With r2SCAN+rVV10, we obtain for the reaction O-[C4H12NSi]* + MoOCl4 → O-MoCl4(O[C4H12NSi])* at a full inhibitor layer of bis(dimethylamino)dimethylsilane (bound by SiMe2(NMe2)2 + H* → SiC4H12N* + C2H7N; 2.1 per nm²), less one molecule per cell, on amorphous SiO2 with 4.1 OH/nm² (1.45 nm² cell) (remark: not checked against measurements; one patch of a glass that a learned potential made; the reference layer relaxed to a lower form; the slab has a lower form) a transition-state energy (relative to the separated reactants) of 1.52 eV and a reaction energy (from the separated reactants to the adsorbed products) of 0.12 eV.